crystal  space group  case  functional  remark  substitution energy [eV]
Y₆ZnTe₃S₂  C2/m  chlorine on the sulfur site, site fraction 1/6  DFT-HSE06  -  1.6
W  Im-3m  Re substituting for W, 1 in 32  revTPSS  doubtful: it includes the strain energy of another functional's geometry  0.2
IrGe₄  P3₁21  bismuth on the iridium site, site fraction 1/6  DFT-HSE06  doubtful: it includes the strain energy of another functional's geometry  4.5
La₂Pd₃AuSb₄  C222  silicon on the antimony site (site 2 of 3), site fraction 1/12  SG4  -  -0.2
Mg₆LaCu₂  P4/mmm  calcium on the magnesium site (site 2 of 3), site fraction 1/24  DFT-r2SCAN  -  0.3
Ca2Zn3In  Cm  Hg substituting for In, 1 in 4  DFT-r2SCAN  -  0.1
Mg3N2  Ia-3  Sn substituting for Mg, 1 in 24  r2SCAN+rVV10  -  3.6
Ba3Cu4P4  P-3m1  Sr substituting for Ba (site 2 of 2), 1 in 9  DFT-HSE06  -  -0.1